DFT results

Calculations on an O vacancy with added H near the interface of Al2O3 on As-terminated In0.5Ga0.5As(001) (2.8 Å into the amorphous Al2O3 from interface 1, the upper As-terminated (001) face of In0.5Ga0.5As against Al2O3) with DFT (r2SCAN) (remark: one site in one model; shallow levels aren't counted) yield a stable charge state for E_F from E_V to E_C in In0.5Ga0.5As of 1 e.

Calculations on V_As near the In0.5Ga0.5As/InP(001) interface, with the In0.5Ga0.5As pseudomorphic (In0.5Ga0.5As side of interface 1, d = 6.6 Å, NN = 2 Ga + 2 In) with DFT (r2SCAN) (remark: one site in one model; shallow levels aren't counted) yield a stable charge state for E_F from E_V to E_C in In0.5Ga0.5As of 1 e.